{"compound": "aqueous oxidation of the Si-H bond of SiH-H on an edge of a ten-atom cage cut from silicon and capped with H, as on a (100) face (a cluster model of silicon) by peracetic acid", "system": "3 additional explicit water molecules, 1 M etchant, stepwise oxidation", "method": "r2SCAN-D4/SMD//B3LYP-D4", "remark": "this method missed its lab check", "Gibbs free energy of the reactant complex relative to the separated reactants at 25 °C [kJ mol⁻¹]": 22.7, "Gibbs free energy change for forming the intermediate adduct from the separated reactants at 25 °C [kJ mol⁻¹]": 79.4, "free energy of the second transition state (H–O bond forming, Si–H and O–O bonds breaking, hydrogen transfer) with respect to the isolated reactants at 25 °C [kJ mol⁻¹]": 84.9, "ΔG of the product complex vs. separated reactants (25 °C) [kJ mol⁻¹]": -385.9}